Calculated properties

| Compound | Space group | Case | Theory | Surface energy γ̄ (mean of top and bottom surfaces) [J/m2] | Mean direction-averaged surface stress (tensile positive) [N/m] |
|---|---|---|---|---|---|
| hexagonal AlNiZr | P-62m | (11-21) facet, terminated by NiAl over Zr and, on the other side, terminated by 2 Ni over 2 Zr | r2SCAN | 1.98 | 1.8 |
| rhombohedral CrV3Nb2 | R-3m | (0001) facet, terminated by Nb over Cr and, on the other side, terminated by 3 V over Nb | r2SCAN | 3.07 | 1.8 |
| hexagonal AgGdSi | P-62m | (10-10) facet, terminated by a half-occupied layer of Ag over Si and, on the other side, terminated by a half-occupied layer of Ag over AgGdSi | r2SCAN | 1.44 | 0.7 |
| rhombohedral Zr4MgC3 | R-3m | (10-11) facet, terminated by Zr over C, Mg, Zr, Zr, C and C and, on the other side, terminated by Zr over C, Zr, Zr, C and C | r2SCAN | 2.37 | 2.0 |
| SmCu4Ag | F-43m | (100) surface, ending in half a plane of Cu over Ag and, on the other side, ending in half a plane of Cu over Sm | r2SCAN | 1.46 | 1.2 |
| orthorhombic Zn4Ti3Mg | Pmmm | (010) facet, terminated by Ti2Zn2 over MgTiZn2 and, on the other side, terminated by MgTiZn2 over Ti2Zn2 | r2SCAN | 1.58 | 1.0 |
| CaPd2As2 | I4/mmm | (001) surface, ending in Ca over As and, on the other side, ending in As over 2 Pd | r2SCAN | 0.90 | 0.6 |
| Tb2Mo3Si4 | P21/c | (001) surface, ending in Mo over Tb and, on the other side, ending in Tb over 2 Si | r2SCAN | 2.19 | 2.2 |